formula & system & theory & remark & work function [eV] \\
\hline
ZrMoSe2Te2 & free-standing 2D crystal & DFT (LDA) & doubtful & 4.81 \\